Simulation summary

With r²SCAN, we obtain for the (10-10) face of Ga3 Mn1 Y2 (P63/mmc) (slab thickness = 9.5 Å) a surface energy of 1.13 J/m².
Calculations on the (100) face of Al1 Mg2 Rh2 (P4/mbm) (slab thickness = 12.6 Å) with r²SCAN yield a surface energy of 1.92 J/m².